{"formula": "Re(0001) coating on SrHfO3(001)", "xc": "r²SCAN+rVV10 with HSE06 band edges", "n-type SBH [eV]": 1.85}
{"formula": "Hf3AlN(001) [Cmcm] contact to AlN(10-10) [P6_3mc]", "xc": "r²SCAN+rVV10 with HSE06 band edges", "remark": "this method failed a lab check: a barrier's change between two metals on one substrate", "n-type SBH [eV]": 2.42, "p-type SBH [eV]": 3.23}
{"formula": "P63/mcm Ti5Si3(10-10) on R-3c Al2O3(01-12)", "xc": "r²SCAN+rVV10 with HSE06 band edges", "remark": "this method failed a lab check: a barrier's change between two metals on one substrate", "n-type SBH [eV]": 3.10, "p-type SBH [eV]": 5.10}
{"formula": "TiSb2(110) [I4/mcm] contact to BAs(110) [F-43m]", "xc": "r²SCAN+rVV10 with HSE06 band edges", "remark": "this method failed a lab check: a barrier's change between two metals on one substrate", "n-type SBH [eV]": 1.50, "p-type SBH [eV]": 0.257}
{"formula": "P63/mmc Ti3AlC2(0001) on F-43m AlSb(100)", "xc": "r²SCAN+rVV10 with HSE06 band edges", "remark": "this method failed a lab check: a barrier's change between two metals on one substrate", "n-type SBH [eV]": 0.728, "p-type SBH [eV]": 0.826}
{"formula": "Ag/BeTe(110) contact", "xc": "r²SCAN with HSE06 band edges", "remark": "this method failed a lab check: a barrier's change between two contacts on one III–V crystal; this method failed a lab check: a barrier's change between two nitrides or other such compounds on Si or Ge", "n-type SBH [eV]": 1.88, "p-type SBH [eV]": 0.527}
{"formula": "NbN(10-10) [P-6m2] contact to BeS(110) [F-43m]", "xc": "r²SCAN+rVV10 with HSE06 band edges", "remark": "this method failed a lab check: a barrier's change between two metals on one substrate", "n-type SBH [eV]": 2.00, "p-type SBH [eV]": 2.08}
{"formula": "Bi(0001)/monolayer PtS2 contact", "xc": "r²SCAN+rVV10 with HSE06 band edges", "remark": "this method failed a lab check: a barrier's change between two contacts, against spectra", "n-type SBH [eV]": 0.492, "p-type SBH [eV]": 2.16}